crystal; case; method; remark; effective coordination number (ECoN) of Bi; maximum Bi displacement from the ideal position [Å]; average bond length d_av of Ti [Å]; d_min of Ti bonds [Å]; effective coordination number (ECoN) of Ti; maximum Ti displacement from the ideal position [Å]
(Bi, Sc) co-substituted perovskite CaTiO₃ (1 Bi on Ca sites and 1 Sc on Ti sites per 8 formula units); SG P1, 1 SQS cell, unstressed; r²SCAN+rVV10; not checked against measurements; 7; 0.36; 1.952; 1.875; 5.8; 0.12